| formula | space group | system | functional | remark | result |
|---|---|---|---|---|---|
| NiSi | Pnma | randomly distributed substitutional V on Ni sites, defect concentration 6% on the Ni sublattice, 3.1 per 100 sites overall, FM starting configuration | GGA-PBEsol | - | approximate relative contribution of nickel to the PDOS at EF 66 %; approximate relative contribution of silicon to the PDOS at EF 16 %; approximate relative contribution of vanadium to the PDOS at EF 18 % |
| single Sc dopant replacing a host atom 2.3 Å under the Pt(111) surface | - | - | r2SCAN+rVV10 on rescaled rev-vdW-DF2 geometries | the same calculation in rev-vdW-DF2 missed its lab check on pure metals | formation energy of substitutional Sc on the Pt site (referenced to the elemental solids) -4.96 eV; seg. energy (ref. like site at depth 4.6 Å, negative favors this site) -0.41 eV |
| gas-phase protolysis Mo(N(CH3)2)4 + (CH3)2NNH2 → Mo(CH3N(CH3)NH)(N(CH3)2)3 + HN(CH3)2 | - | - | PBE0-D3(BJ)//ωB97X-D3(BJ) | the same calculation in ωB97M-V missed its lab check on activation energies; part of the path wasn't followed, so the barrier may be higher | Δ‡H at 298 K (singlet PES, referenced to separated reactants) 59.0 kJ mol⁻¹ |
| pristine (110) face of RuAl | - | ordered monolayer of the alcohol C12H26O (R-OH → RO* + ½ H2, R = dodecyl), coverage 3.19 molecules nm⁻², 2 per surface cell | rev-vdW-DF2 | not checked against measurements; r2SCAN+rVV10's magnetism here may be an artefact | reaction energy per molecule relative to the uncoated surface and gas-phase molecules (negative = favorable) -1.94 eV; SAM formation energy per area vs the unfunctionalized surface and gas-phase precursor (favorable when negative) -6.2 eV/nm²; work function of the bare surface 4.95 eV |
| orthorhombic (Pca2_1) Hf0.5Zr0.5O2(001) ferroelectric capacitor with Mo(110) electrodes at zero bias | - | 8 cation planes thick, ordered alloy, bcc Mo strained to the film, abrupt single-domain model, polarization referenced to cubic fluorite, at the top interface all outermost cations replaced by V and 1/2 O added per outermost cation, P pointing away from the top interface | r2SCAN+rVV10 | not checked against measurements | film-center-to-bulk ratio of out-of-plane polarization 88 % |
| Zr(N(CH3)2)3 adsorbed on Al-terminated D023-ZrAl3(110) | - | - | rev-vdW-DF2 | - | closest Zr(ads)–Al(surf) contact 3.02 Å; shortest Zr-Zr bond length at the adsorbate/surface interface 3.09 Å; closest N(ads)–Al(surf) contact 2.03 Å; d(Zr–C) in the adsorbate 2.78 Å; longest Zr-N bond length in the adsorbate 2.25 Å; longest C-N bond length in the adsorbate 1.48 Å |
| the reaction IrH(CO)4* → IrH(CO)3* + CO* on Ir(111) precovered with 5.8 NH per nm² | - | 1.03 nm² cell | r2SCAN+rVV10//rev-vdW-DF2 | the same calculation in rev-vdW-DF2 missed its lab check on clean surfaces' barriers; the layer rearranges into a higher form than its reference, and a lower one may exist; an adsorbed state may be short-lived; an earlier saddle may be higher | ETS − EIS, with the adsorbed reactant as initial state 0.21 eV |
| P-doped 2H-MoTe2 (P63/mmc) with 1.56% of Te sites substituted (4.1×10²⁰ cm⁻³) | - | layered crystal in bulk form, neutral dopant superlattice, r2SCAN+rVV10 cell parameters of the undoped host, SOC excluded | LAK on r2SCAN+rVV10 geometries | not checked against measurements; the valence band edge is ill-defined | change in energy with doping of the lowest level split from the top of the valence band, for minority spin -0.185 eV; spectral weight of the lowest-energy component of the split valence band maximum in the minority-spin channel 46 %; doping-induced valence-band-edge shift ΔEv for the second-lowest split component (minority spin) 0.272 eV; spectral weight of the second-lowest VBM-derived level (minority spin) 52 % |
| amorphous In-Ga-O with In:Ga = 1:1 | - | In atom (bonded to 6 O; 3.88 Å from the defect) at an O vacancy (charge 0; the missing O was bonded to 1 In and 2 Ga; nearest metals In at 1.5 Å, Ga at 1.8 Å, Ga at 2.5 Å, Ga at 3.0 Å and Ga at 3.6 Å) | r²SCAN | such values missed their lab check, which had only other elements; a learned potential made the glass | quadrupole coupling constant C_Q of ¹¹⁵In 232 MHz; electric-field-gradient (EFG) asymmetry η 0.15 |
| the aqueous cleavage of the Si-O bond of Si(OH)3-OAl(OH)3⁻ (a cluster model of a silicate of Al) by water (helped by H3PO4) | - | 3 further explicit waters, etchant at 1 mol/L, associative path | r2SCAN-D4/SMD//B3LYP-D4 | this method missed its lab check; includes the metal's uptake of water; the metal may hold too few waters; forms with a further bridge, which can be much lower, were left out | ΔG(separated reactants → reactant complex) at 25 °C -24.2 kJ mol⁻¹; ΔG of the product complex vs. separated reactants (25 °C) -19.2 kJ mol⁻¹ |
| amorphous In-Ga-Zn oxide (In:Ga:Zn = 5:1:3) | - | In atom (bonded to 6 O at 2.11 to 2.30 Å), defect-free, quenched sample 6 | r2SCAN with semicore states | such values missed their lab check, which had only other elements; a learned potential made the glass | quadrupole coupling constant C_Q of ¹¹⁵In 189 MHz |
| Cu diffusion along the coincidence interface of Ir(111) with N-terminated TiN(111) | - | matched at 16:13 surface cells, rotated by 13.9°, TiN strained by 0.8% and 0.8% | r²SCAN | this method missed its lab check; an idealized interface | activation energy for diffusion along [-101] (including any defect formation energy) 1.69 eV; activation energy for diffusion along [1-21] (including any defect formation energy) 1.69 eV; activation energy in the easiest direction minus the bulk value -2.33 eV; activation energy in the easiest direction minus the bulk value, plus the segregation energy -3.25 eV |